DFT results

## GdLuO3 (Pnma), (100) surface, ending in 2 O over GdO
DFT-r2SCAN results
occupied surface-state energy relative to the VBM: 0.12 eV
depth of empty surface states below the conduction band minimum: 0.99 eV
mean of the two principal surface stresses (tension positive): 0.8 N/m

## Ba₅Ru₂O₉(O₂) (C2/c), (110) facet, outermost layer Ba (out of Ba₃Ru₂), subsurface O, a half layer of O, 2 O, Ba₂Ru₂ (out of Ba₃Ru₂) and 2 O
DFT-r2SCAN results
occupied surface-state energy relative to the VBM: 0.22 eV
depth of empty surface states below the conduction band minimum: 0.17 eV
mean of the two principal surface stresses (tension positive): 0.4 N/m